Simulation summary

formula; space group; theory; result
MnPdCo3Ni3; Pm; DFT (r2SCAN); "ρ 9.093 g/cm3; ⟨d_NN⟩ 2.457 Å; lattice parameter along the a axis 4.970 Å; b 4.136 Å; unit-cell edge length c 5.044 Å; ∠(a, c) of the conventional cell 115.1 degrees"
monoclinic Al2Fe3MnB4; Cm, No. 8; DFT (PBEsol); "ρ 5.896 g/cm3; ⟨d_NN⟩ 1.998 Å; lattice parameter along the a axis 5.792 Å; b 5.657 Å; unit-cell edge length c 5.682 Å; ∠(a, c) of the conventional cell 104.7 degrees"
monoclinic Zn3Pt2Pd2Sc2; Cm, No. 8; DFT (r2SCAN); "ρ 10.53 g/cm3; ⟨d_NN⟩ 2.665 Å; lattice parameter along the a axis 8.463 Å; b 4.108 Å; unit-cell edge length c 8.312 Å; ∠(a, c) of the conventional cell 103.9 degrees"
monoclinic Mg2Ge2P3Sb; C2, No. 5; DFT (r2SCAN); "ρ 3.531 g/cm3; ⟨d_NN⟩ 2.420 Å; lattice parameter along the a axis 12.35 Å; b 5.870 Å; unit-cell edge length c 5.978 Å; ∠(a, c) of the conventional cell 117.5 degrees"
Ca2PbO4; Fmmm; hybrid DFT (HSE06); "ρ 5.541 g/cm3; ⟨d_NN⟩ 2.112 Å; avg. distance from Pb to its 6 NNs 2.099 Å"
Pd2CoCuO4; P2/m; DFT (r2SCAN); "ρ 7.782 g/cm3; ⟨d_NN⟩ 1.926 Å; avg. distance from Co to its 6 NNs 1.899 Å; avg. distance from Cu to its 6 NNs 1.973 Å"
PtCo3Si2; Pmc21; DFT (PBEsol); "ρ 10.40 g/cm3; ⟨d_NN⟩ 2.286 Å; lattice parameter along the a axis 3.736 Å; b 7.101 Å; unit-cell edge length c 5.150 Å; avg. distance from Pt to its 13 NNs 2.637 Å"
rhombohedral RuSn2HfBa4O12; R-3m, No. 166; DFT (r2SCAN); "ρ 7.024 g/cm3; ⟨d_NN⟩ 2.189 Å; lattice parameter along the a axis 5.905 Å; unit-cell edge length c 29.55 Å; avg. distance from Ru to its 6 NNs 2.016 Å; avg. distance from Sn to its 6 NNs 2.075 Å"
monoclinic Ag3Cu2NiIr; Cm, No. 8; DFT (r2SCAN); "ρ 11.73 g/cm3; ⟨d_NN⟩ 2.573 Å; lattice parameter along the a axis 9.345 Å; b 2.689 Å; unit-cell edge length c 7.907 Å; ∠(a, c) of the conventional cell 91.30 degrees"
monoclinic V2TiHfO8; Pm, No. 6; DFT (r2SCAN); "ρ 3.721 g/cm3; ⟨d_NN⟩ 1.818 Å; lattice parameter along the a axis 5.978 Å; b 3.802 Å; unit-cell edge length c 8.957 Å; ∠(a, c) of the conventional cell 90.51 degrees"
Zr4GaC; P4/mcc; DFT (r2SCAN); "ρ 6.979 g/cm3; ⟨d_NN⟩ 2.581 Å; lattice parameter along the a axis 6.283 Å; unit-cell edge length c 5.385 Å; avg. distance from C to its 10 NNs 2.585 Å"
orthorhombic MnTa5; Cmmm, No. 65; DFT (r2SCAN); "ρ 15.79 g/cm3; ⟨d_NN⟩ 2.725 Å; lattice parameter along the a axis 4.619 Å; b 13.60 Å; unit-cell edge length c 3.214 Å; avg. distance from Ta to its 8 NNs 2.813 Å"
rhombohedral TiInK2Cl6; R-3, No. 148; DFT (PBEsol); "ρ 2.626 g/cm3; ⟨d_NN⟩ 2.617 Å; lattice parameter along the a axis 7.606 Å; unit-cell edge length c 17.18 Å; avg. distance from K to its 6 NNs 3.180 Å"
Y8CoAu2; C2/m; DFT (r2SCAN); "ρ 6.656 g/cm3; ⟨d_NN⟩ 2.870 Å; lattice parameter along the a axis 17.44 Å; b 5.137 Å; unit-cell edge length c 6.758 Å; ∠(a, c) of the conventional cell 106.4 degrees"
orthorhombic Ag3YCa5; Amm2, No. 38; DFT (r2SCAN); "ρ 3.787 g/cm3; ⟨d_NN⟩ 3.139 Å; lattice parameter along the a axis 4.669 Å; b 13.98 Å; unit-cell edge length c 8.235 Å; avg. distance from Ca to its 4 NNs 3.240 Å"
monoclinic WMo3Zr4Si4; C2/m, No. 12; DFT (r2SCAN); "ρ 7.628 g/cm3; ⟨d_NN⟩ 2.689 Å; lattice parameter along the a axis 5.372 Å; b 14.33 Å; unit-cell edge length c 5.368 Å; ∠(a, c) of the conventional cell 91.32 degrees"
tetragonal Ga2TeSe4; I4/m, No. 87; hybrid DFT (HSE06); "ρ 5.098 g/cm3; ⟨d_NN⟩ 2.485 Å; lattice parameter along the a axis 7.675 Å; unit-cell edge length c 6.447 Å; avg. distance from Ga to its 4 NNs 2.431 Å"
rhombohedral NbTa3S8; R-3m, No. 166; r²SCAN+D3(BJ); "ρ 6.242 g/cm3; ⟨d_NN⟩ 2.463 Å; lattice parameter along the a axis 6.732 Å; unit-cell edge length c 18.15 Å; avg. distance from Ta to its 6 NNs 2.463 Å; avg. distance from Nb to its 6 NNs 2.478 Å"
tetragonal Pt7Pd5Sc2Mg2; I-42m, No. 121; DFT (r2SCAN); "ρ 13.68 g/cm3; ⟨d_NN⟩ 2.782 Å; lattice parameter along the a axis 5.608 Å; unit-cell edge length c 15.71 Å; avg. distance from Pd to its 12 NNs 2.794 Å; avg. distance from Pt to its 12 NNs 2.796 Å"
MgAs2; Cmce; DFT (r2SCAN); "ρ 4.458 g/cm3; ⟨d_NN⟩ 2.535 Å; lattice parameter along the a axis 7.905 Å; b 8.605 Å; unit-cell edge length c 11.44 Å; avg. distance from As to its 7 NNs 2.902 Å"
triclinic Au2N4TeSe; P1, No. 1; r²SCAN+D3(BJ); "ρ 5.674 g/cm3; ⟨d_NN⟩ 1.794 Å; lattice parameter along the a axis 3.793 Å; b 6.344 Å; unit-cell edge length c 8.082 Å; avg. distance from Te to its 3 NNs 2.608 Å"
orthorhombic V4Hf4SiGe3; Amm2, No. 38; DFT (r2SCAN); "ρ 9.908 g/cm3; ⟨d_NN⟩ 2.623 Å; lattice parameter along the a axis 5.220 Å; b 5.221 Å; unit-cell edge length c 14.31 Å; avg. distance from Ge to its 9 NNs 2.673 Å"
monoclinic Sb4CuNiC2S4; Cm, No. 8; DFT (PBEsol); "ρ 5.753 g/cm3; ⟨d_NN⟩ 2.269 Å; lattice parameter along the a axis 21.00 Å; b 3.563 Å; unit-cell edge length c 6.136 Å; ∠(a, c) of the conventional cell 106.7 degrees"
orthorhombic Au4Rb3CsO4; Imm2, No. 44; hybrid DFT (HSE06); "ρ 6.737 g/cm3; ⟨d_NN⟩ 2.325 Å; lattice parameter along the a axis 5.990 Å; b 10.18 Å; unit-cell edge length c 10.04 Å; avg. distance from Rb to its 4 NNs 2.957 Å"
tetragonal La8CdMg5Ge2; I4/mmm, No. 139; DFT (r2SCAN); "ρ 5.174 g/cm3; ⟨d_NN⟩ 3.303 Å; lattice parameter along the a axis 5.639 Å; unit-cell edge length c 30.08 Å; avg. distance from Mg to its 8 NNs 3.460 Å; avg. distance from Cd to its 8 NNs 3.434 Å"
triclinic MoOBr3Cl; P1, No. 1; r²SCAN+rVV10; "ρ 4.245 g/cm3; ⟨d_NN⟩ 2.183 Å; lattice parameter along the a axis 6.476 Å; b 6.543 Å; unit-cell edge length c 7.882 Å; average distance from Br to the nearest atom 2.460 Å"
monoclinic AlIn2TeSe2; Cm, No. 8; HSE06+D3; "ρ 4.917 g/cm3; ⟨d_NN⟩ 2.614 Å; lattice parameter along the a axis 20.96 Å; b 4.026 Å; unit-cell edge length c 9.004 Å; ∠(a, c) of the conventional cell 105.4 degrees"
monoclinic Sn4AuPdAg; P2/m, No. 10; DFT (r2SCAN); "ρ 9.152 g/cm3; ⟨d_NN⟩ 2.771 Å; lattice parameter along the a axis 7.705 Å; b 4.421 Å; unit-cell edge length c 9.772 Å; ∠(a, c) of the conventional cell 105.0 degrees"
tetragonal BiAlPt2Hf2; I-42d, No. 122; DFT (r2SCAN); "ρ 12.93 g/cm3; ⟨d_NN⟩ 2.664 Å; lattice parameter along the a axis 6.327 Å; unit-cell edge length c 12.61 Å; avg. distance from Hf to its 10 NNs 2.992 Å"
CsRb2Ag3BiSb; R3m; hybrid DFT (HSE06); "ρ 5.435 g/cm3; ⟨d_NN⟩ 3.180 Å; lattice parameter along the a axis 6.574 Å; unit-cell edge length c 23.46 Å; avg. distance from Bi to its 3 NNs 2.795 Å; avg. distance from Sb to its 3 NNs 2.717 Å"
triclinic In2K2IBr5; P1, No. 1; hybrid DFT (HSE06); "ρ 3.562 g/cm3; ⟨d_NN⟩ 2.891 Å; lattice parameter along the a axis 8.016 Å; b 8.072 Å; unit-cell edge length c 8.235 Å; avg. distance from I to its 4 NNs 3.335 Å"
orthorhombic NiVNb2; Ama2, No. 40; DFT (r2SCAN); "ρ 8.151 g/cm3; ⟨d_NN⟩ 2.521 Å; lattice parameter along the a axis 4.988 Å; b 6.962 Å; unit-cell edge length c 6.933 Å; avg. distance from V to its 14 NNs 2.863 Å"